DFT results

[r²SCAN] V8Ni (I4/mmm): density of states within about 0.4 eV of the Fermi level = 1.136 states/eV per atom
[SOGGA] Ba2N (R-3m), (10-11) surface, 16.8 Å film: surface energy = 0.31 J/m2